crystal	case	theory	remark	nearest-neighbour Au–C distance, charge state +2 [Å]
zinc blende SiC	Au interstitial	HSE06 hybrid DFT	the guest may have taken a host atom's site	2.05